Task: estimate the the free ion's multiplets result for C1 Fe2 Si1 U1 (Cmcm).
Answer: theoretical free-ion effective moment per f ion at 300 K 3.7 μB

Q: What does the free ion's multiplets give for Eu1 Hf1 O6 P1 (Fmm2)?
A: The theoretical free-ion effective moment per f ion at 300 K is 3.1 μB.

Q: What does the free ion's multiplets give for LiEu2SbO6 (R3)?
A: The theoretical free-ion effective moment per f ion at 300 K is 3.1 μB.

Task: estimate the the free ion's multiplets result for Ce2PtSi3 (P6/mmm).
Answer: theoretical free-ion effective moment per f ion at 300 K 2.6 μB

Q: What does the free ion's multiplets give for the thallium samarium telluride TlSmTe2 (R-3m)?
A: The theoretical free-ion effective moment per f ion at 300 K is 1.6 μB.

Task: estimate the the free ion's multiplets result for U3Cu4Ge4 (Immm).
Answer: theoretical free-ion effective moment per f ion at 300 K 3.7 μB

Q: What does the free ion's multiplets give for EuRhIr intermetallic (Imma)?
A: The theoretical free-ion effective moment per f ion at 300 K is 3.1 μB.

Q: What does the free ion's multiplets give for Eu1 H2 Lu1 O4 (P2_1/m)?
A: The theoretical free-ion effective moment per f ion at 300 K is 3.1 μB.

Q: What does the free ion's multiplets give for ordered SmMg1.5Zn0.5 (R-3m)?
A: The theoretical free-ion effective moment per f ion at 300 K is 1.6 μB.

Task: estimate the the free ion's multiplets result for the europium indium nitride Eu2InN (Cmcm).
Answer: theoretical free-ion effective moment per f ion at 300 K 7.9 μB

Q: What does the free ion's multiplets give for SrSmAl8 intermetallic (P4/mmm)?
A: The theoretical free-ion effective moment per f ion at 300 K is 1.6 μB.

Q: What does the free ion's multiplets give for rock-salt EuTe?
A: The theoretical free-ion effective moment per f ion at 300 K is 7.9 μB.

Task: estimate the the free ion's multiplets result for the europium tantalum tungsten oxide EuTaWO6 (P4mm).
Answer: theoretical free-ion effective moment per f ion at 300 K 7.9 μB

Task: estimate the the free ion's multiplets result for the europium cobalt rhodium nitride Eu2CoRhN2 (Pmmm).
Answer: theoretical free-ion effective moment per f ion at 300 K 3.1 μB

Q: What does the free ion's multiplets give for C1 Eu2 O5 (Cmcm)?
A: The theoretical free-ion effective moment per f ion at 300 K is 3.1 μB.

Task: estimate the the free ion's multiplets result for the sodium europium oxide NaEuO2 (R-3m).
Answer: theoretical free-ion effective moment per f ion at 300 K 3.1 μB

Q: What does the free ion's multiplets give for EuIrCu (Imma)?
A: The theoretical free-ion effective moment per f ion at 300 K is 3.1 μB.

Task: estimate the the free ion's multiplets result for the neodymium antimonide Nd4Sb3 (I-43d).
Answer: theoretical free-ion effective moment per f ion at 300 K 3.7 μB

Task: estimate the the free ion's multiplets result for As1 Eu1 O4 (Cmcm).
Answer: theoretical free-ion effective moment per f ion at 300 K 3.1 μB

Task: estimate the the free ion's multiplets result for SmZn2Al2 intermetallic (I4/mmm).
Answer: theoretical free-ion effective moment per f ion at 300 K 1.6 μB

Q: What does the free ion's multiplets give for Sm3Lu3MoTe2 (Amm2)?
A: The theoretical free-ion effective moment per f ion at 300 K is 1.6 μB.

Task: estimate the the free ion's multiplets result for YbGa2 intermetallic (P6_3/mmc).
Answer: theoretical free-ion effective moment per f ion at 300 K 0.00 μB

Task: estimate the the free ion's multiplets result for Sm7Hg6Si2 (I4/mmm).
Answer: theoretical free-ion effective moment per f ion at 300 K 1.6 μB

Q: What does the free ion's multiplets give for Bi1 Eu1 Ge1 O6 (P312)?
A: The theoretical free-ion effective moment per f ion at 300 K is 3.1 μB.

Task: estimate the the free ion's multiplets result for the strontium europium tantalum oxide Sr2EuTaO6 (R-3).
Answer: theoretical free-ion effective moment per f ion at 300 K 3.1 μB

Q: What does the free ion's multiplets give for Al2 F2 O5 Yb3 (I4/mmm)?
A: The theoretical free-ion effective moment per f ion at 300 K is 0.00 μB.

Task: estimate the the free ion's multiplets result for Tm2Ir3Cu intermetallic (R-3m).
Answer: theoretical free-ion effective moment per f ion at 300 K 7.6 μB

Task: estimate the the free ion's multiplets result for TmMg3 intermetallic (P6_3/mmc).
Answer: theoretical free-ion effective moment per f ion at 300 K 7.6 μB

Q: What does the free ion's multiplets give for the europium tantalum oxide EuTaO4 (I4_1/a)?
A: The theoretical free-ion effective moment per f ion at 300 K is 3.1 μB.

Q: What does the free ion's multiplets give for the sodium europium titanium oxide NaEuTiO4 (P4/nmm)?
A: The theoretical free-ion effective moment per f ion at 300 K is 3.1 μB.

Task: estimate the the free ion's multiplets result for Br1 O1 Yb1 (Pmmn).
Answer: theoretical free-ion effective moment per f ion at 300 K 4.5 μB

Q: What does the free ion's multiplets give for B2 Eu1 F2 O3 (P321)?
A: The theoretical free-ion effective moment per f ion at 300 K is 7.9 μB.